First-principles data

## Br₅CrCs₂O in I4mm
CHGNet 0.3.0 (machine-learned potential) results
remark: without LO-TO splitting
highest-frequency Γ mode without LO–TO splitting: 1197 cm⁻¹

## BaPdO3 in P63/mmc
GGA-PBEsol results
remark: without LO-TO splitting
highest-frequency Γ mode without LO–TO splitting: 594 cm⁻¹

## Li₅MnPt₆ in Immm
SevenNet-0 (machine-learned potential) results
remark: not the ground state; without LO-TO splitting
highest-frequency Γ mode without LO–TO splitting: 423 cm⁻¹

## AgCoCuW in F4̄3m
GGA-PBEsol results
remark: without LO-TO splitting
highest-frequency Γ mode without LO–TO splitting: 208 cm⁻¹

## AlInIr₄Mn₂ in P4/mmm
PET-OMat-S (machine-learned potential) results
remark: without LO-TO splitting
highest-frequency Γ mode without LO–TO splitting: 326 cm⁻¹

## Hf₅Zn in P4/mmm
GGA-PBEsol results
remark: without LO-TO splitting
highest-frequency Γ mode without LO–TO splitting: 170 cm⁻¹

## C₁₂H₁₄Ru in P2₁2₁2₁, pressure: 1.5 GPa
PET-OMAD-S+D3(BJ) (machine-learned potential) results
remark: without LO-TO splitting
highest-frequency Γ mode without LO–TO splitting: 3129 cm⁻¹

## BaCuO₄P in I4̄
SevenNet-l3i5 (machine-learned potential) results
remark: without LO-TO splitting
highest-frequency Γ mode without LO–TO splitting: 952 cm⁻¹